crystal, system, functional, result
"hydroxylated α-cristobalite SiO2(101) (single silanols, 4.9 OH/nm²)", "reaction Si-O-H* + SiCl4 → Si-O-SiCl3* + HCl (next cycle's ligand exchange; following O-H* + SiCl4 → O-SiCl3* + HCl and then O-SiCl3* + H2O → O-SiCl2(OH)* + HCl and then O-SiCl2(OH)* + H2O → O-SiCl(OH)2* + HCl and then O-SiCl(OH)2* + H2O → O-Si(OH)3* + HCl; the grafted Si is bonded to one O of the surface), calculated in a cell of 1.63 square nanometers", r²SCAN+rVV10, zero-point energy correction to the activation barrier from the adsorbed state -0.10 eV; ΔZPE (separated reactants → transition state) -0.09 eV; zero-point energy correction to the adsorption energy before reaction 0.01 eV; vibrational zero-point energy of the separated products relative to the separated reactants -0.15 eV
clean Si(111)-(2×2) with adatoms, "reaction GeH3C4H9(g) → GeH2C4H9* + H* (dissociative adsorption; GeH2C4H9 goes to the Si adatom and H to the Si rest atom) at an adatom and the nearest rest atom (bare Si and bare Si), cell cross-section 1.54 nm² parallel to the surface", r²SCAN+rVV10, "zero-point energy correction to the activation energy from the adsorbed state -0.07 eV; ZPE(TS) − ZPE(separated reactants) -0.09 eV; zero-point energy correction to the adsorption energy before reaction -0.02 eV; ΔE_ZPE of the product state, referenced to the separated reactants 0.04 eV"
otherwise clean GaP(001)-2×4 with mixed dimers, "reaction AsH3(g) + CH3* → AsH2* + CH4(g) (exchange with a surface group; the molecule's H atom bonds to the surface group's C atom, and the rest of the molecule stays on the surface) at a surface Ga atom, a neighbouring P bears H, 2.36 nm² cell", r²SCAN+rVV10, "zero-point energy correction to the activation energy from the adsorbed state -0.08 eV; ZPE(TS) − ZPE(separated reactants) -0.03 eV; zero-point energy correction to the adsorption energy before reaction 0.05 eV; zero-point vibrational contribution to the energy of reaction, from isolated reactants to isolated products 0.06 eV"
"Ge(100)(2×1)-I, one I atop each dimer atom", "etch step (*Ge)2(*GeI)GeI + HF(g) → (*Ge)2(*GeI)GeF + HI(g) (HF replacing I), simulation cell with a 1.28 nm² cross-section parallel to the surface", r²SCAN+rVV10, zero-point correction to the activation barrier from the adsorbed state -0.12 eV; ΔZPE of the transition state relative to the separated reactants -0.08 eV; zero-point correction to the adsorption energy before reaction 0.03 eV; difference in zero-point vibrational energy between the separated products and the separated reactants -0.07 eV